Computed values

BaPbHf2O6 (space group P4/mmm, no. 123), under +6.75% shear between [110] and [001] by LDA (remark: doubtful) => hole effective mass mh* harmonically averaged over directions 1.443 mₑ
ScInGaN3 (space group P3m1, no. 156), under biaxial strain of -2.4% in the (10-10) plane by AM05 (remark: doubtful) => hole effective mass mh* harmonically averaged over directions 0.665 mₑ